Computed values

crystal; symmetry; case; theory; remark; result
NbS3TeW; #6; +1% biaxial strain in the (001) plane; PBE+D3(BJ); -; "ΔE vs. the undeformed cell 2.105 meV per atom; half-trace of the in-plane stress tensor (compression negative) 2.054 GPa"
HfIr4Si4Ti2Zr; #6; +4.5% shear strain between [100] and [010]; PET-MAD-S 1.6 (machine-learned potential); -; "ΔE vs. the undeformed cell 9.055 meV per atom; shear component of the stress tensor 4.321 GPa"
AuPd; #166; -0.5% biaxial strain in the (0001) plane; PET-MAD-S 1.6 (machine-learned potential); -; "ΔE vs. the undeformed cell 0.443 meV per atom; half-trace of the in-plane stress tensor (compression negative) -0.851 GPa"
Se2SnTe2Ti; #6; -; PBE+D3(BJ); -; mean bond length between the Sn site and its 6 nearest neighbours 2.862 Å
Sb4As3I3; C2/m; +1% biaxial strain in the (001) plane; PBE+D3(BJ); -; "longest Sb bond length in the first coordination shell 3.625 Å; ε_⊥ (normal to the (001) plane) -1.190 %"
FeSe; P63/mmc; at 3 GPa; WC; -; net magnetization 1.21 Bohr magnetons per atom
AlB3N4; P-43m; +1.5% uniaxial strain along [111]; HSE06@PBE; -; theoretical band gap 4.94 eV
Fe2IrPd; P4/mmm; -; DFT-PBE; not the ground state; "mass per unit volume 12.59 g/cc; average nearest-neighbor distance 2.650 Å; lattice constant a 2.699 Å; lattice parameter c 7.434 Å; mean bond length between the Ir site and its 12 nearest neighbours 2.657 Å"
Mg2SSe; P3m1; at 4 GPa; mBJ; doubtful; hole effective mass m_h* harmonically averaged over directions 0.850 mₑ
GeSbScSe2Te2; #119; +2.4% uniaxial strain along [001]; DFT-PBE; doubtful; DOS within ~0.2 eV of E_F 0.192 states/eV per atom
PbSn3O4; -; sheet; DFT-PBE; doubtful; conduction band minimum below the vacuum level 2.09 eV
AgPt; #187; +1.5% uniaxial strain along [0001]; PET-OMat-S (machine-learned potential); -; "ΔE vs. the undeformed cell 2.142 meV per atom; uniaxial stress σ (positive in tension) 2.796 GPa"